DFT results

lanthanum oxide in No. 60 by r2SCAN meta-GGA → calculated band gap 4.42 eV [experiment: La2O3 (P-3m1): band gap = 6.0 eV (indirect, approximate)]